compound, space group, theory, remark, result
Ag3La12CaGe4S28, "P3, trigonal", r2SCANh, the magnetic order is undecided, highest magnetic moment on any atom 0.16 Bohr magnetons; spontaneous magnetization 0.01 T
Cu8IrB8C31N32, "P1, triclinic", r²SCAN, the magnetic order is undecided, highest magnetic moment on any atom 0.31 Bohr magnetons; spontaneous magnetization 0.01 T; min(E_non-FM) − E_FM 0.0 meV per magnetic atom